Calculated properties

According to rev-vdW-DF2, the (11-20) surface of Sc2CS in P63/mmc (8.5 Å film) (remark: doubtful: it includes the strain energy of another functional's geometry) has a surface energy of 1.96 J/m2.
At the PBEsol level, a (11$\bar{2}$0)-oriented In$_2$Ga$_3$AsSb$_4$ surface in R3m (8.8-Å-thick slab) shows a surface energy of 0.49 J/m2.
At the MACE-MPA-0 (machine-learned potential) level, a (100)-oriented Sr$_2$GaNbO$_6$ surface in I4/m (8.3-Å-thick slab) shows a surface energy of 1.00 J/m2.
At the SevenNet-0 (machine-learned potential) level, the (100) surface of NdRu2P2 in I4/mmm (4.0 Å film) (remark: not the ground state) shows a surface energy of 1.42 J/m2.
At the PET-MAD-S 1.6 (machine-learned potential) level, a (11$\bar{2}$0)-oriented NaAcTe$_2$ surface in R$\bar{3}$m (4.7-Å-thick slab) shows a surface energy of 0.51 J/m2.
According to LDA, a (101)-oriented Ti$_2$Ge surface in I4/mcm (7.8-Å-thick slab) (remark: doubtful: it includes the strain energy of another functional's geometry) has a surface energy of 2.20 J/m2.
According to PBEsol, a (100)-oriented ZrTiSi surface in P4/nmm (9.4-Å-thick slab) has a surface energy of 2.40 J/m2.
According to PET-OMAD-S (machine-learned potential), a (110)-oriented Ti$_3$Ir surface in Fm$\bar{3}$m (11.0-Å-thick slab) has a surface energy of 2.02 J/m2.
According to r2SCAN, the (110) surface of Mg5HfAg4 in P4/mmm (8.9 Å film) has a surface energy of 1.07 J/m2.
At the PBEsol level, a (001)-oriented SnO$_2$ surface in Fd$\bar{3}$m (11.2-Å-thick slab) shows a surface energy of 0.95 J/m2.
According to LDA, a (11$\bar{2}$0)-oriented In$_4$GaAs$_3$Sb$_2$ surface in R3m (8.7-Å-thick slab) (remark: doubtful: it includes the strain energy of another functional's geometry) has a surface energy of 0.51 J/m2.
At the PET-OMat-S (machine-learned potential) level, a (110)-oriented InSn$_2$Te$_4$ surface in I$\bar{4}$2d (3.7-Å-thick slab) shows a surface energy of 0.20 J/m2.